Pt$_6$RhNb$_2$ (space group C2/m) by r²SCAN → Nb 4d partial density of states at the Fermi level per eV per Nb atom 0.44, Rh 4d partial density of states at the Fermi level per eV per Rh atom 0.66, Pt 5d partial density of states at the Fermi level per eV per Pt atom 0.41
HgCu$_2$F$_4$ (space group C2/c) by HSE06 → largest sphere-integrated Cu moment magnitude 0.74 μB
WAgCa$_2$O$_6$ (space group P2$_1$/c) by r²SCAN → antiferromagnetic-to-paramagnetic transition temperature 41 K, T$_{MFA}$ 52 K, Weiss constant θ -38 K, magnon energy bandwidth 31 meV, spin-wave velocity v$_{sw}$ (maximum) 21 km s⁻¹, lowest spin-wave speed c$_{min}$ 11 km s⁻¹
Ga$_2$Au$_2$YSr (space group P-3m1) by r²SCAN → V$_{zz}$(Sr) -3.66 ×10²¹ V/m², Sr quadrupolar asymmetry parameter η$_Q$ 0.00, Sr quadrupolar coupling constant C$_Q$ (absolute value) 27.0 MHz, maximum strontium nuclear quadrupole resonance (NQR) frequency 4.49 MHz, V$_{zz}$(Y) 2.87 ×10²¹ V/m², Y quadrupolar asymmetry parameter η$_Q$ 0.00